Calculated properties

At the BEEF-vdW level, Ga2NbZr3N2 (space group P3m1) shows an E_f of -1.0 eV per atom. At the r2SCAN level, ZrGeTe (space group P4/nmm) (remark: doubtful: it includes the strain energy of another functional's geometry) shows an E_f of -0.9 eV per atom.